DFT results

Calculations on ordered Cd$_{0.25}$Zn$_{0.75}$Te [No. 6] (lattice parameters set to MgZn$_3$Te$_4$ values) with HSEsol+SOC yield a calculated lowest direct bandgap of 1.581 eV. Calculations on SrNbSbO6 [Cm] with PBEsol (remark: without LO-TO splitting) yield a maximum zone-center phonon frequency (no LO-TO splitting) of 831 cm⁻¹. Calculations on ordered SrGaAlTe$_{2.5}$S$_{1.5}$ [No. 1] with r2SCAN yield a mass density of 4.316 g cm⁻³, a mean nearest-neighbour distance of 2.523 Å, a cell parameter a of 6.401 Å, a b of 7.940 Å, a c of 8.350 Å and an average distance between Te and its 2 nearest neighbours of 2.623 Å. With HSE06+D3(BJ), we obtain for NiNO$_2$F$_6$ [No. 65] (pressurized to 1.5 GPa) a max. atomic spin moment m$_s$ of 0.697 μ_B. With HSE06, we obtain for SrMg4Sc [F-43m] an electronic density of states near the Fermi level (within about 0.2 eV) of 0.580 states/eV per atom, a Voigt–Reuss–Hill shear modulus of 20.77 GPa, a modulus of elasticity (Hill average) of 52.16 GPa, a c$_{11}$ of 52.19 GPa, a c$_{12}$ of 27.21 GPa and a c$_{44}$ of 29.21 GPa. Calculations on Ba$_4$AsCl$_5$ [No. 71] with r2SCAN yield a static relative permittivity of 9.1. With PET-OMAD-S (machine-learned potential), we obtain for Al$_3$PAs$_2$ [No. 156] a formation enthalpy of -0.47 eV/atom. With r2SCAN+rVV10, we obtain for CoPt8 [I4/mmm] (+1.5% biaxial strain in the (001) plane) a net magnetic moment μ of 0.46 Bohr magnetons per atom. Calculations on Ga2Al5P4Sb3 [R3m] (+4.5% biaxial strain in the (11-20) plane) with r2SCAN+rVV10 yield a volume per atom of 25.4 Å³/atom. Calculations on Ga$_2$S$_2$Te [No. 9] with r2SCAN+SOC yield a formation enthalpy of -0.66 eV/atom. Calculations on ordered W$_{1.5}$Mo$_{0.5}$AlC [No. 156] with PET-OMAD-S (machine-learned potential) yield a formation enthalpy of -0.06 eV/atom. With r2SCAN, we obtain for Zr2Ru [I4/mmm] a formation enthalpy of -0.45 eV/atom. Calculations on HfZr2MoN4 [P-6m2] with PET-MAD-S 1.6 (machine-learned potential) yield a Voigt–Reuss–Hill shear modulus of 155.4 GPa, a modulus of elasticity (Hill average) of 381.7 GPa, a c$_{11}$ of 450.1 GPa, a c$_{12}$ of 131.1 GPa, a c$_{13}$ of 113.9 GPa and a c$_{33}$ of 487.9 GPa. Calculations on Mg2BeHgZn2Te6 [C2, monoclinic] with DD-r2SCANH yield a calculated E$_g$ of 2.39 eV. Calculations on Zr3Pt2RhZn3 [P-62m] with r2SCAN+SOC yield a calculated E$_g$ of 0.00 eV. Calculations on Cs2PbBrCl2I [Imm2] with PBEsol yield a hole effective mass m$_h$* harmonically averaged over directions of 0.330 m₀ and a frequency of the highest optical mode at Γ in the computed cell of 175.4 cm⁻¹.